r2SCAN+D4 run on rhombohedral perovskite CsGeI3 finished: formation energy per atom = -0.93 eV atom⁻¹
optB88-vdW run on wolframite-type InTaO4 finished: formation energy per atom = -2.59 eV atom⁻¹